DFT results

compound  symmetry  case  method  remark  result
Au1 Rh2 Sc5  Fmmm, no. 69  -  r2SCAN+SOC  -  near-Fermi-level density of states (DOS, window half-width ≈ 0.4 eV) 0.837 states/eV per atom
Ga1 Ir1 Mg1 Ni1  F-43m, no. 216  Co(Ni) defect, sublattice concentration 1/8  DFT-PBEsol  -  near-Fermi-level density of states (DOS, window half-width ≈ 0.4 eV) 0.373 states/eV per atom
La4 Sb1 Se2 Sn1  P2/m, no. 10  V(Sb)^{0} defect, supercell of 32 atoms  MS1  -  near-Fermi-level density of states (DOS, window half-width ≈ 0.4 eV) 0.433 states/eV per atom
ordered Hf0.5Ti0.5Mn2  F-43m, no. 216  -  DFT-r2SCAN  doubtful  near-Fermi-level density of states (DOS, window half-width ≈ 0.4 eV) 0.803 states/eV per atom; spin polarisation near the Fermi level 45.71 %; maximum site-projected spin moment 1.732 μB
Al3 Rh1 Ru2  P4/mmm, no. 123  Ag(Rh) defect, sublattice concentration 1/4  DFT-HSE06  -  near-Fermi-level density of states (DOS, window half-width ≈ 0.4 eV) 0.307 states/eV per atom
Hf1 Nb2 S8 Ta1  -  freestanding sheet  DFT-r2SCAN  -  near-Fermi-level density of states (DOS, window half-width ≈ 0.4 eV) 0.371 states/eV per atom
Ge3 Nb8 Si3 Ti2  P1, no. 1  -  OFR2  -  near-Fermi-level density of states (DOS, window half-width ≈ 0.4 eV) 0.658 states/eV per atom
Hf1 Pd3  R-3m, no. 166  -  DFT (LDA)  -  near-Fermi-level density of states (DOS, window half-width ≈ 0.4 eV) 0.211 states/eV per atom